ZrS₂ (zirconium disulfide) in P6₃mc, #186, under biaxial strain of +1% in the (0001) plane by DSH => calculated Eg^dir 2.695 eV
Ta₄CoNi in Cccm, #66 by PET-OMat-S (machine-learned potential) => formation energy from the elements -0.24 eV atom⁻¹